{"compound": "trigonal CdHgSTe", "space_group": "P3m1, no. 156", "system": "(11-20) facet, film 8.7 angstroms in thickness", "method": "DFT (PBEsol)", "mean NN distance [angstrom]": 2.560, "film thickness measured between the outermost atomic centers [angstrom]": 7.508, "minimum atomic pair distance r_min [angstrom]": 2.460}
{"compound": "ZnSiP2", "space_group": "R3m", "system": "(11-20) surface, 3.8 Å film", "method": "DFT (PBEsol)", "mean NN distance [angstrom]": 2.199, "film thickness measured between the outermost atomic centers [angstrom]": 2.717, "minimum atomic pair distance r_min [angstrom]": 2.161}